- Ba2KP5O15 (space group #7): DFT (r2SCAN) compression modulus 42 GPa
- beta-Nb2C: DFT (r2SCAN) compression modulus 250 GPa
- In2MgBa2 (space group #12): DFT (r2SCAN) compression modulus 26 GPa
- CuSc3Se (space group #63): DFT (r2SCAN) compression modulus 78 GPa
- WHf2Si2 (space group #127): DFT (r2SCAN) compression modulus 191 GPa
- Al2TaTi5 (space group #55): DFT (r2SCAN) compression modulus 121 GPa
- In2Sr4Ba (space group #166): DFT (r2SCAN) compression modulus 21 GPa
- CaK3HAs2O8 (space group #12): DFT (r2SCAN) compression modulus 53 GPa